First-principles data

Compound  Space group  Case  Method  Remark  min. phonon freq. (10% biaxial strain, small-supercell q-points, excl. Γ acoustic modes, imaginary if < 0) [THz]  min. phonon freq. (12% biaxial strain, small-supercell q-points, excl. Γ acoustic modes, imaginary if < 0) [THz]
ZrN  Fm-3m  in biaxial tension in (100), equal strains in the plane, free along its normal  r2SCAN  past the first instability in r2SCAN  -1.56  -1.72